Calculated properties

transition-state theory on r²SCAN+rVV10 predicts that the reaction Mo(C6H6)2 → Mo(C6H6)* + C6H6 on amorphous Ta2O5 with 4.7 OH per nm² (1.27 nm² cell, gas at 10 Pa) (remark: this method missed its lab check on sticking probabilities; a lower path may exist; a structure isn't fully relaxed; one patch of a glass that a learned potential made; the adsorbed product is no minimum; the products lie above the transition state; the slab has a lower form; with estimated vibrations) has a log10 of the site-normalised net rate (s⁻¹) at 150 °C, parallel reactions not considered of -17.4, a log10 of the site-normalised net rate (s⁻¹) at 250 °C, parallel reactions not considered of -13.3, a log10 of the site-normalised net rate (s⁻¹) at 350 °C, parallel reactions not considered of -10.6 and a log10 of the site-normalised net rate (s⁻¹) at 450 °C, parallel reactions not considered of -8.8.
transition-state theory on r²SCAN+rVV10 gives the reaction Hf(NMe2)4 → C8H23HfN4* + H* (by C-H scission; Hf(NMe2)4 = tetrakis(dimethylamido)hafnium) on bare W(110) (1.13 nm² cell, gas at 10 Pa) (remark: this method missed its lab check on sticking probabilities) a log10 of the site-normalised net rate (s⁻¹) at 150 °C, parallel reactions not considered of 4.1, a log10 of the site-normalised net rate (s⁻¹) at 250 °C, parallel reactions not considered of 4.1, a log10 of the site-normalised net rate (s⁻¹) at 350 °C, parallel reactions not considered of 4.0 and a log10 of the site-normalised net rate (s⁻¹) at 450 °C, parallel reactions not considered of 4.0.
transition-state theory on r²SCAN+rVV10 predicts that the reaction OH* + BuNH2 → C4H10N* + H2O (BuNH2 = butylamine) on methylated a-SiO2 representing SiOCH, with surface densities of 2.8 nm⁻² for Si-CH3 and 1.4 nm⁻² for OH (1.45 nm² cell, gas at 10 Pa) (remark: this method missed its lab check on sticking probabilities; one patch of a glass that a learned potential made; the slab may have a lower form) has a log10 of the site-normalised net rate (s⁻¹) at 150 °C, parallel reactions not considered of -7.1, a log10 of the site-normalised net rate (s⁻¹) at 250 °C, parallel reactions not considered of -6.0, a log10 of the site-normalised net rate (s⁻¹) at 350 °C, parallel reactions not considered of -5.2 and a log10 of the site-normalised net rate (s⁻¹) at 450 °C, parallel reactions not considered of -4.6.
transition-state theory on optB88-vdW//r²SCAN+rVV10 gives the reaction Ru(C6H6)(chd) → C12H13Ru* + H* (by C-H scission; Ru(C6H6)(chd) = (benzene)(1,3-cyclohexadiene)ruthenium) at a full inhibitor layer of bis(dimethylamino)dimethylsilane (bound by SiMe2(NMe2)2 → SiC6H17N2* + ½ H2; 1.9 per nm²), less one molecule per cell, on Ru (0001), bare (1.57 nm² cell, gas at 10 Pa) (remark: not checked against measurements; a higher saddle may lie on the way; assumes that the H is carried off; with estimated vibrations) a log10 of the site-normalised net rate (s⁻¹) at 150 °C, parallel reactions not considered of 4.2, a log10 of the site-normalised net rate (s⁻¹) at 250 °C, parallel reactions not considered of 4.2 and a log10 of the site-normalised net rate (s⁻¹) at 350 °C, parallel reactions not considered of 4.1.
transition-state theory on r²SCAN+rVV10 gives the reaction Ru(chd)(CO)3 → Ru(chd)(CO)2* + CO* (Ru(chd)(CO)3 = tricarbonyl(1,3-cyclohexadiene)ruthenium) at a full inhibitor layer of acetic acid (bound by AcOH → C2H3O2* + ½ H2; 5.6 per nm²), less one molecule per cell, on clean TiN(100) surface (1.78 nm² cell, gas at 10 Pa) (remark: not checked against measurements; from a constrained structure, not a true saddle; its electronic state is in doubt; the product can fall back, so it assumes a further step that takes 1 s; with estimated vibrations) a log10 of the site-normalised net rate (s⁻¹) at 150 °C, parallel reactions not considered of -12.2, a log10 of the site-normalised net rate (s⁻¹) at 250 °C, parallel reactions not considered of -12.7 and a log10 of the site-normalised net rate (s⁻¹) at 350 °C, parallel reactions not considered of -13.1.
transition-state theory on ωB97M-V//r²SCAN+rVV10 predicts that the reaction N-H* + Mo(NtBu)2(NMe2)2 → N-Mo(NtBu)2(NMe2)* + HNMe2 (Mo(NtBu)2(NMe2)2 = bis(tert-butylimido)bis(dimethylamido)molybdenum) on a-Si3N4 with an areal density of 4.3 per nm² for NH2 and 4.3 per nm² for NH (2.33 nm² cell, gas at 10 Pa) (remark: r2SCAN+rVV10 missed its lab check on sticking probabilities; its edge-sharing tetrahedra may be unusually reactive; one patch of a glass that a learned potential made; the slab has a lower form) has a log10 of the site-normalised net rate (s⁻¹) at 150 °C, parallel reactions not considered of -0.4, a log10 of the site-normalised net rate (s⁻¹) at 250 °C, parallel reactions not considered of -1.3, a log10 of the site-normalised net rate (s⁻¹) at 350 °C, parallel reactions not considered of -1.9 and a log10 of the site-normalised net rate (s⁻¹) at 450 °C, parallel reactions not considered of -2.3.
transition-state theory on HSE06-D3(BJ)//r²SCAN+rVV10 gives the reaction Ru(tmm)(CO)3 → Ru(tmm)(CO)2* + CO (Ru(tmm)(CO)3 = tricarbonyl(trimethylenemethane)ruthenium) at a full inhibitor layer of butanethiol (bound by BuSH + OH* → C4H9S* + H2O; 5.6 per nm²), less one molecule per cell, on OH-covered Cu2O(100) (5.6 bridging OH per nm²), a model for native Cu oxide (1.43 nm² cell, gas at 10 Pa) (remark: not checked against measurements; from a constrained structure, not a true saddle; the final products' energy is unknown; with estimated vibrations) a log10 of the site-normalised net rate (s⁻¹) at 150 °C, parallel reactions not considered of -45.3, a log10 of the site-normalised net rate (s⁻¹) at 250 °C, parallel reactions not considered of -36.9 and a log10 of the site-normalised net rate (s⁻¹) at 350 °C, parallel reactions not considered of -31.2.
transition-state theory on rev-vdW-DF2//r²SCAN+rVV10 predicts that the reaction Hf(NEtMe)4 → HfC12H32N4(H)* (in which the surface's O-H bond parts, with what it took from the surface in brackets; Hf(NEtMe)4 = tetrakis(ethylmethylamido)hafnium) at a full inhibitor layer of aniline (bound by aniline + OH* → C6H6N* + H2O; 4.2 per nm²), less one molecule per cell, on amorphous HfO2 with 6.7 OH per nm² (1.19 nm² cell, gas at 10 Pa) (remark: not checked against measurements; crowded by its periodic images; one patch of a glass that a learned potential made; the product can fall back, so it assumes a further step that takes 1 s; with estimated vibrations) has a log10 of the site-normalised net rate (s⁻¹) at 150 °C, parallel reactions not considered of -8.9, a log10 of the site-normalised net rate (s⁻¹) at 250 °C, parallel reactions not considered of -11.1 and a log10 of the site-normalised net rate (s⁻¹) at 350 °C, parallel reactions not considered of -12.6.